Calculated properties

| Formula | Symmetry | Method | Result |
|---|---|---|---|
| ZnGaAsS | R3m, no. 160 | Boltzmann equation in r2SCAN | share of the lattice thermal conductivity that is tunnelling between modes at 300 K by the Boltzmann equation in r2SCAN 0.54 %; ratio of the best direction's lattice thermal conductivity to the worst's at 300 K by the Boltzmann equation in r2SCAN 1.02; lattice thermal conductivity in its worst direction at 300 K by the Boltzmann equation in r2SCAN 19.94 W/(m K); mean width of the phonons, as a share of their frequency, at 300 K by the Boltzmann equation in r2SCAN 1.42 %; mean lattice thermal conductivity at 300 K by the Boltzmann equation in r2SCAN 20.26 W/(m K) |
| Th$_7$Ni$_3$ | P6$_3$mc, no. 186 | DFT-r2SCAN | formation energy -0.3 eV per atom |